Computed values

According to TASK on r²SCAN geometries, bulk CdTe (F-43m) in which 6.25% of the tellurium sites are occupied by nitrogen (impurity density 9.0×10²⁰ cm⁻³) (non-SOC calculation, ordered array of charge-neutral dopants, undoped r2SCAN+rVV10 cell parameters) (remark: not checked against measurements) has an E_VBM − EF (pristine host, rigid bands, equal hole concentration) of 0.199 eV and an electronic density of states at EF from the undoped band structure, held rigid with the same number of valence band holes of 7.1e+21 per eV per cm³.
At the r²SCAN level, a Bi substitutional on B in zincblende boron arsenide (ground-state configuration in each charge state) (remark: not checked against measurements) shows a trace of the relaxation volume tensor for q = +1, EF at the VBM of 29.6 Å3, a relaxation volume in charge state +1 with the Fermi level at the conduction band minimum of 28.5 Å3, a dE_f/dε_∥ ((001) biaxial strain, tension positive, charge state +1, EF = E_VBM) of -400 meV/% and a dE_f/dε (uniaxial stress ∥ [110], tensile ε > 0, q = +1, EF = E_VBM) of -197 meV/%.
According to r²SCAN, an O atom (bonded to 1 In and 2 Ga; 2.77 Å from the defect) at an O vacancy (charge +2; the missing O was bonded to 3 In and 1 Ga; nearest metals In at 2.4 Å, Ga at 2.5 Å, In at 2.5 Å, In at 2.6 Å and Ga at 3.3 Å) in amorphous In-Ga oxide (In:Ga = 2:1) (remark: not checked against measurements; a learned potential made the glass; includes a lasting rearrangement of the glass; without the cell's charged background, about 0.2 eV higher per unit of positive charge; with the core hole its sign may differ) has an initial-state contribution to the O 1s binding energy shift from the average over O atoms in the defect-free film of -0.05 eV and a ΔEB(O 1s, initial state) with respect to the same site in the defect-free cell of 0.01 eV.
At the r²SCAN+rVV10 level, the reaction Si-OH + HBr → Si-Br + H2O of one molecule with one Si-OH bond in amorphous Si₃₆O₇₅H₆ cell representing SiO₂ with one OH per six silicon atoms (at one 1.62 Å bond picked for a low transition state, with the attacked Si bonded to 4 O, and the leaving O to 1 H and 1 Si at an angle of 124° to the bond, at the transition state) (remark: the glass is a bond-switching model) shows an atoms-in-molecules (AIM) charge on the Si undergoing attack of 3.20 e, an atoms-in-molecules (AIM) net charge of the leaving oxygen of -1.42 e, a partial charge (Bader) on the molecule's Br of -0.67 e and a net atomic charge of the transferred H from Bader analysis of 0.67 e.